Relaxed structures from a DFT study of Cr on Si's site in SiC (F-43m); 3C polytype

They can include metastable forms, forms that only their symmetry keeps from distorting, and reference structures, such as a clean host or a free molecule. Many lattices were held, and may come from another functional. Learned potentials proposed many of the starting structures, and made any amorphous part.

A supercell with the defect (108 C, 1 Cr and 107 Si atoms, charge +1, net moment 1 μB), relaxed in HSE06:
216
Lattice="0 13.0701 0 -13.0701 0 0 0 0 13.0701" pbc="T T T"
Si -10.885 2.179 0
Si -6.542 2.178 0
Cr -2.177 2.179 -0.001
Si -8.714 4.358 0
Si -4.374 4.373 0.023
Si -6.539 6.538 0.003
Si -2.178 6.54 0
Si -8.714 8.714 0
Si -4.358 8.713 0
Si 0.001 8.713 0
Si -10.888 10.888 0.003
Si -2.179 10.886 0
Si -13.053 13.054 0.023
Si -8.713 13.068 0
C -11.973 1.086 1.093
C -7.625 1.089 1.089
C -3.289 1.092 1.082
C -9.802 3.267 1.089
C -5.454 3.271 1.094
C -1.067 3.267 1.084
C -11.979 5.446 1.088
C -7.627 5.447 1.09
C -3.268 5.45 1.092
C -9.803 7.625 1.09
C -5.446 7.625 1.09
C -1.089 7.624 1.089
C -11.98 9.802 1.09
C -7.624 9.802 1.09
C -3.268 9.803 1.089
C -9.8 11.979 1.09
C -5.447 11.981 1.088
C -1.089 11.976 1.092
Si -6.538 0 2.177
Si -13.054 2.156 2.194
Si -8.714 2.178 2.18
Si -4.372 2.201 2.193
Si -10.889 4.357 2.178
Si -6.544 4.362 2.185
Si -2.199 4.364 2.187
Si -8.715 6.537 2.18
Si -4.361 6.542 2.184
Si 0.001 6.537 2.176
Si -10.891 8.713 2.18
Si -6.536 8.714 2.18
Si -2.178 8.713 2.179
Si -13.066 10.884 2.184
Si -8.712 10.89 2.18
Si -4.358 10.89 2.176
Si -10.883 13.064 2.185
Si -2.159 13.063 2.186
C -9.8 1.088 3.269
C -5.446 1.09 3.267
C -1.089 1.087 3.271
C -11.98 3.267 3.267
C -7.627 3.268 3.269
C -3.268 3.269 3.272
C -9.804 5.446 3.267
C -5.446 5.447 3.269
C -1.088 5.44 3.262
C -11.982 7.623 3.267
C -7.624 7.625 3.268
C -3.267 7.625 3.268
C -9.802 9.802 3.268
C -5.445 9.804 3.267
C -1.09 9.802 3.268
C -11.98 11.98 3.269
C -7.623 11.981 3.267
C -3.269 11.987 3.261
Si -4.357 0.002 4.358
Si -10.888 2.175 4.36
Si -6.538 2.182 4.359
Si -2.178 2.178 4.363
Si -8.715 4.358 4.359
Si -4.362 4.362 4.364
Si 0.001 4.355 4.358
Si -10.892 6.536 4.357
Si -6.537 6.537 4.359
Si -2.181 6.535 4.357
Si -8.713 8.713 4.358
Si -4.357 8.714 4.358
Si 0.001 8.713 4.358
Si -10.89 10.889 4.359
Si -6.535 10.891 4.357
Si -2.176 10.892 4.357
Si -13.066 13.065 4.364
Si -8.712 13.068 4.358
C -11.981 1.089 5.446
C -7.624 1.089 5.446
C -3.268 1.09 5.445
C -9.803 3.268 5.446
C -5.446 3.268 5.446
C -1.089 3.267 5.445
C -11.982 5.445 5.444
C -7.624 5.446 5.446
C -3.267 5.446 5.447
C -9.803 7.624 5.446
C -5.445 7.625 5.446
C -1.089 7.623 5.444
C -11.981 9.802 5.446
C -7.624 9.803 5.446
C -3.268 9.804 5.444
C -9.802 11.981 5.446
C -5.444 11.982 5.444
C -1.09 11.98 5.446
Si -10.892 -0.001 6.536
Si -6.536 -0.001 6.534
Si -2.178 -0.001 6.535
Si -8.714 2.178 6.535
Si -4.358 2.178 6.535
Si 0.001 2.178 6.535
Si -10.891 4.358 6.535
Si -6.536 4.358 6.536
Si -2.179 4.357 6.535
Si -8.713 6.536 6.535
Si -4.358 6.536 6.536
Si 0.001 6.536 6.534
Si -10.891 8.714 6.535
Si -6.536 8.713 6.535
Si -2.179 8.714 6.535
Si -8.714 10.89 6.535
Si -4.357 10.891 6.534
Si 0.001 10.891 6.536
C -9.803 1.089 7.624
C -5.446 1.089 7.624
C -1.089 1.09 7.625
C -11.98 3.268 7.624
C -7.624 3.268 7.624
C -3.268 3.267 7.625
C -9.803 5.446 7.624
C -5.444 5.445 7.626
C -1.09 5.446 7.624
C -11.981 7.625 7.624
C -7.624 7.624 7.625
C -3.268 7.623 7.626
C -9.803 9.803 7.624
C -5.445 9.802 7.624
C -1.089 9.804 7.626
C -11.982 11.982 7.626
C -7.624 11.981 7.624
C -3.267 11.98 7.624
Si 0.001 0.002 8.711
Si -10.888 2.182 8.71
Si -6.539 2.175 8.711
Si -2.178 2.178 8.708
Si -13.066 4.362 8.707
Si -8.712 4.359 8.711
Si -4.358 4.355 8.712
Si -10.89 6.537 8.711
Si -6.535 6.535 8.713
Si -2.176 6.536 8.713
Si -8.713 8.713 8.712
Si -4.358 8.712 8.712
Si 0.001 8.714 8.713
Si -10.892 10.891 8.713
Si -6.537 10.889 8.711
Si -2.181 10.891 8.713
Si -8.715 13.068 8.712
Si -4.361 13.065 8.707
C -11.98 1.09 9.803
C -7.627 1.088 9.801
C -3.268 1.087 9.799
C -9.8 3.268 9.801
C -5.447 3.267 9.803
C -1.089 3.269 9.799
C -11.98 5.447 9.802
C -7.623 5.446 9.803
C -3.269 5.44 9.809
C -9.803 7.625 9.802
C -5.445 7.623 9.803
C -1.09 7.625 9.802
C -11.982 9.804 9.803
C -7.624 9.802 9.802
C -3.267 9.802 9.802
C -9.804 11.981 9.803
C -5.446 11.98 9.802
C -1.088 11.986 9.808
Si -10.889 0 10.892
Si -13.054 2.2 10.877
Si -8.714 2.178 10.89
Si -4.373 2.155 10.877
Si -10.883 4.362 10.885
Si -6.538 4.356 10.892
Si -2.158 4.364 10.884
Si -13.066 6.542 10.887
Si -8.712 6.537 10.89
Si -4.358 6.537 10.894
Si -10.891 8.714 10.89
Si -6.536 8.713 10.89
Si -2.179 8.713 10.891
Si -8.715 10.89 10.89
Si -4.361 10.884 10.886
Si 0.001 10.89 10.894
Si -6.544 13.064 10.886
Si -2.198 13.062 10.883
C -9.802 1.089 11.981
C -5.454 1.086 11.977
C -1.067 1.089 11.986
C -11.973 3.271 11.977
C -7.625 3.267 11.981
C -3.29 3.266 11.987
C -9.801 5.447 11.98
C -5.448 5.446 11.982
C -1.089 5.45 11.979
C -11.98 7.625 11.98
C -7.624 7.625 11.98
C -3.268 7.624 11.981
C -9.803 9.802 11.98
C -5.446 9.802 11.98
C -1.089 9.803 11.981
C -11.979 11.98 11.982
C -7.627 11.979 11.98
C -3.268 11.976 11.978
Si -13.053 4.373 13.048
Si -4.374 13.054 13.047
Si -10.888 6.538 13.067
Si -6.539 10.889 13.067
